P-type carriers in lanthanum niobium oxide (LaNbO4) (P2/c) was studied in r2SCAN+SOC, where its Seebeck coefficient at 300 K (doping 1e+18 per cm³) equals 618 μV/K, its Seebeck coefficient at 300 K (doping 1e+19 per cm³) equals 421 μV/K, its Seebeck coefficient at 300 K (doping 1e+20 per cm³) equals 236 μV/K and its Seebeck coefficient at 300 K (doping 1e+21 per cm³) equals 105 μV/K.